Simulation summary

r2SCAN+U+rVV10 run on MnSnOCl2 (space group No. 63) finished: mean atomic volume = 20.5 Å³ per atom
r2SCAN run on La6Ni2Cu (space group No. 71) finished: 3d orbital population per Cu atom (occupied states) = 9.7, centroid of the occupied Cu 3d PDOS (EF = 0) = -2.93 eV